Computed values

Within hybrid DFT (HSE06), Ag2CdZrS4 (I-42m, No. 121) (-1.5% equibiaxial strain in (100), other strain components zero) is found to have a theoretical direct band gap of 2.544 eV, an energy relative to the unstrained structure of 4.042 meV per atom and an average in-plane stress (tensile positive) of -1.788 GPa.
Within r2SCAN-L, NaTlSe2 (R3m, No. 160) is found to have a formation energy per atom of -0.60 eV/atom.
Ga3AlPAs3 (Pmm2, No. 25) (biaxially strained by -3% in the (001) plane) was studied in DFT-PBEsol (remark: without LO-TO splitting), where its highest phonon wavenumber at q = 0 (without LO–TO splitting) equals 431 cm^-1.
Within GW (G₀W₀@r2SCAN), Cd3Zn4Te7 (R3m, No. 160) is found to have a theoretical direct band gap of 1.868 eV.
Within GFN1-xTB (tight binding), GaAlP2 (P-4m2, No. 115) (biaxially strained by -0.5% in the (001) plane) is found to have a cell volume per atom of 21.8 Å3/atom.
Within AM05, KCu2VO4 (I-42m) is found to have a lowest Γ-point phonon frequency excluding acoustic modes (imaginary reported as negative) of 43.32 cm^-1.
Within MACE-MPA-0 (machine-learned potential), CaMg2Cu2 (I4/mmm) is found to have a Voigt–Reuss–Hill shear modulus of 16.25 GPa, a VRH Young's modulus of 43.27 GPa, an elastic tensor component C11 of 50.26 GPa, an elastic tensor component C12 of 38.95 GPa, an elastic tensor component C13 of 34.47 GPa and an elastic tensor component C33 of 71.33 GPa.
SrCu2SiS4 (I-42m) (+1.2% biaxial strain in the (001) plane) was studied in DFT (r2SCAN), where its theoretical VBM–CBM gap equals 1.56 eV. When unstrained SrCu2SiS4 (trigonal) is measured, the band gap is 3.04 eV.
Ti2ZnGa (P4/mmm) was studied in hybrid DFT (HSE06), where its bulk modulus K equals 122 GPa.
Sn8PbSi (I-4, No. 82) was studied in DFT-PBEsol, where its bulk modulus K equals 43 GPa.
Hf2ZrPbO8 (I-4, No. 82) was studied in SevenNet-l3i5 (machine-learned potential), where its cell volume per atom equals 11.9 Å3/atom.
tetragonal perovskite strontium hafnate (biaxially strained by +2% in the (001) plane) was studied in DFT-PBEsol (remark: without LO-TO splitting), where its highest phonon wavenumber at q = 0 (without LO–TO splitting) equals 810 cm^-1.
Within PBEsol+DMFT, VSn2Se4Te2 (C2/m, No. 12) (remark: not the ground state) is found to have a theoretical VBM–CBM gap of 0.00 eV.
Within hybrid DFT (HSE06), BaMg3 (Pmmm, No. 47) (remark: doubtful) is found to have an avg. Fermi velocity v_F of 4.651 10⁵ m/s.
Mg2Zn2S3Te (R3m, No. 160) (biaxially strained by +0.75% in the (0001) plane) was studied in DFT-PBEsol, where its cell volume per atom equals 23.3 Å3/atom.
ScGaAl2N4 (R3m, No. 160) (biaxially strained by +0.75% in the (0001) plane) was studied in DFT (r2SCAN), where its cell volume per atom equals 11.8 Å3/atom.
Within PET-OMat-S (machine-learned potential), ScCuSnS3 (Ama2, No. 40) (remark: without LO-TO splitting) is found to have a highest phonon wavenumber at q = 0 (without LO–TO splitting) of 289 cm^-1.
Within DFT (r2SCAN), CsKPtH2 (R3m) is found to have a formation energy per atom of -0.37 eV/atom.
Within SevenNet-0 (machine-learned potential), MgHfNi2 (Fm-3m, No. 225) is found to have a Voigt–Reuss–Hill shear modulus of 28.07 GPa, a VRH Young's modulus of 79.06 GPa, an elastic tensor component C11 of 166.8 GPa, an elastic tensor component C12 of 132.0 GPa, an elastic tensor component C44 of 38.63 GPa and a ν_VRH of 0.408.
Within rVV10, SrCaBi4O8 (Cm, No. 8) is found to have a lowest Γ-point phonon frequency excluding acoustic modes (imaginary reported as negative) of 34.99 cm^-1.
Within DFT-PBEsol, MoNi (P4/nmm, No. 129) is found to have a mean density of states in a window of roughly ±0.2 eV centred on E_F of 1.197 states/eV per atom and an avg. Fermi velocity v_F of 2.151 10⁵ m/s.
Within SevenNet-0 (machine-learned potential), YRu2In2C (P4/mmm, No. 123) is found to have a formation energy per atom of -0.16 eV/atom.
Within DFT (r2SCAN), Ba2CN2Cl2 (C2/m) is found to have an average of the 3 shortest interatomic distances from the Ba site of 2.790 Å.
MgZn5S4Se2 (P3m1, No. 156) (fixed CdZn5S4Se2 cell) was studied in DFT-PBEsol, where its theoretical VBM–CBM gap equals 1.54 eV.
Within GW (G₀W₀@r2SCAN), palladium diphosphide (PdP2) (C2/c, No. 15) is found to have a theoretical VBM–CBM gap of 0.63 eV. Experiment gives it a band gap of 0.65 eV.
Within DFT-PBEsol, V3WSi2 (Fmm2, No. 42) is found to have a bulk modulus K of 224 GPa.
MgRh2NiC (P4/mmm, No. 123) (biaxially strained by -0.8% in the (110) plane) was studied in DFT (LDA), where its theoretical VBM–CBM gap equals 0.00 eV.
Sc2BiAsO6 (R3m) was studied in DFT (r2SCAN), where its total (electronic + ionic) dielectric constant equals 12.5.
BeMgSi2P4 (I-4, No. 82) was studied in DFT-PBEsol, where its elastic tensor component C13 equals 66.18 GPa, its elastic tensor component C33 equals 129.4 GPa, its elastic tensor component C44 equals 59.49 GPa, its ν_VRH equals 0.273, its v_L (polycrystal) equals 7.858 km s⁻¹ and its v_t (polycrystal) equals 4.391 km s⁻¹.
Within DFT-PBEsol, Cu2VS4 (P-42m, No. 111) (biaxially strained by +2.4% in the (001) plane) is found to have a mean density of states in a window of roughly ±0.2 eV centred on E_F of 0.761 states/eV per atom.
ScNaSe2 (R3m, No. 160) (fixed ScAgSe2 cell) was studied in B3LYP, where its theoretical direct band gap equals 3.503 eV.
Within PET-OMat-S (machine-learned potential), Ta2MoWC3 (R3m, No. 160) is found to have an elastic tensor component C44 of 43.19 GPa, a ν_VRH of 0.365, a v_L (polycrystal) of 5.393 km s⁻¹, a v_t (polycrystal) of 2.489 km s⁻¹ and an elastic-constant Debye temperature T_D of 365.7 K.